Simulation summary

| compound | space group | system | method | remark | result |
|---|---|---|---|---|---|
| gas-phase dissociation Pd(allyl)(OH) → Pd(OH) + allyl | - | - | PBE0-D3(BJ)//ωB97X-D3(BJ) | not checked against measurements | BDE at 0 K 2.68 eV |
| 2H-MoS2 | - | complex formed by chlorine incorporated on the sulfur sublattice and oxygen incorporated on the sulfur sublattice, 2H polytype, at the measured lattice, charge +1, atom: O with 3 Mo at 2.05 Å, part of the defect | r²SCAN | - | O Bader charge q (ground state) -1.05 e |
| indium zinc oxide (amorphous, 1 In per 2 Zn) | - | Zn atom (bonded to 4 O; 3.85 Å from the defect) at an O vacancy (charge 0; the missing O was bonded to 1 In and 3 Zn; nearest metals In at 1.3 Å, Zn at 1.7 Å, Zn at 2.4 Å, Zn at 2.6 Å and Zn at 3.5 Å) | r²SCAN | not checked against measurements; a learned potential made the glass; with the core hole its sign may differ | initial-state Zn 1s binding energy relative to the average for zinc in the defect-free film -0.34 eV; initial-state Zn 1s core-level binding energy shift relative to the same atom in the defect-free structure -0.13 eV |
| SiO2 | P3121 | α-quartz phase, strained along the (11-20) normal, zero transverse strain | HSE06 on r2SCAN geometries | on a coarse k-mesh that may miss the band edges | Eg at σ_max(r2SCAN) 4.38 eV |
| W | Im-3m | Ga solute–vacancy exchange jump into a neighboring W site, jump vector (0.5, 0.5, 0.5) in fractional coordinates, jump length 2.74 Å | r²SCAN | not checked against measurements | forward hop barrier 0.31 eV |
| N + Rh system (two neutral atoms in free space) | - | lowest electronic state found, head-on collision, vs. center-of-mass energy | scalar-relativistic PBE0 | not checked against measurements | r_min at 1000 eV 0.4266 Å; r_min at 3000 eV 0.2772 Å |
| chlorinated monoclinic HfO2(-111), with 9.2 Cl per nm² | - | reaction Hf(NMe2)4* → Hf vacancy + Hf(NMe2)4(g) at a top Hf atom (originally bonded to 4 O and 3 Cl), 1.31 nm² cell | RPBE//r2SCAN+rVV10 | not checked against measurements; a state may be metastable; includes the strain of a crowded layer; may include a rearrangement of the surface | desorption energy (E_des) of the etch product -0.75 eV |
| MoAl4 | Cm | r²SCAN meta-GGA geometry, axes labelled b, a, c from longest to shortest | HSE06 + Boltzmann transport with a constant relaxation time | the same calculation in r2SCAN missed its lab check on Hall coefficients for a constant mean free path; the mean Hall coefficient's sign depends on the scattering that is assumed; so anisotropic that a polycrystal's value can lie far from the mean | orientation-averaged normal Hall coefficient at 295 K (low field, negative for n-type conduction) -3.76 ×10⁻¹⁰ m³/C |